Calculated properties

According to r²SCAN+rVV10, w-AlN:Y with Y at 41.7% of cation sites (fully relaxed, single Al₂₈Y₂₀N₄₈ SQS) (remark: this method missed its lab check) has a k_t² of 17.7 %.
According to DFT (LDA), w-AlN:Sb with Sb at 33.3% of cation sites (fully relaxed, single Al₃₂Sb₁₆N₄₈ SQS) (remark: the same calculation in r2SCAN+rVV10 missed its lab check; the gap is narrow, which makes responses unsure; linear only in small fields; functionals disagree widely) has a k_t² of 2.2 %.
At the DFT (r2SCAN) level, w-GaN:Lu with Lu at 16.7% of cation sites ((0001) layer biaxially strained by +2%, one Ga₄₀Lu₈N₄₈ quasirandom cell, no configurational averaging) (remark: not checked against measurements) shows a k_t² of 8.5 %.
At the DFT-PBEsol level, wurtzite ZnO co-doped with Li (8.33% of cation sites) and In (8.33% of cation sites) (fully relaxed, single Zn₄₀Li₄In₄O₄₈ SQS) (remark: not checked against measurements; the gap is narrow, which makes responses unsure) shows a k_t² of 7.3 %.